Simulation summary

According to r²SCAN+D3(BJ), Ca3Ag7Zn2 (space group R-3m) has a DOS near E_F (about ±0.4 eV) of 0.445 states/eV per atom.